DFT results

When the reaction WF5* + H2 → WHF4* + HF on non-crystalline Al₂O₃ with 7.2 OH nm⁻², on which O-H* + WF₆ → O-WF₅* + HF has taken place (lateral cell area: 1.11 nm²) is calculated with r2SCAN+rVV10 (remark: one patch of a glass that a learned potential made; the precursor's own reaction is doubtful; the slab has a lower form), the length of the new W-H bond in the product is 1.69 Å.